DFT results

TaMoS4 in Cm, +1.5% biaxial strain in the (100) plane, other dimensions held; PBE+D3(BJ); average nearest-neighbor distance 2.431 angstrom; shortest Mo–X distance (X in the first shell) 2.426 angstrom; first-shell Mo bond distance (max.) 2.430 angstrom